DFT results

Ba3NaTa4Ir4 [I4mm] by DFT-r2SCAN => calculated band gap 0.00 eV
Ba₂MgMnO₆ [Fm3̄m, no. 225] by LAK => density of states within about 0.2 eV of the Fermi level 0.857 states/eV per atom, spin polarisation near the Fermi level 99.86 %, largest spin moment on one atom 2.664 μB
FeNb₂S₆ [Cc, no. 9] by r2SCAN+rVV10 => calculated band gap 0.00 eV
BaNbSbO₆ [P312, no. 149] by DD-RSH-CAM => calculated band gap 5.58 eV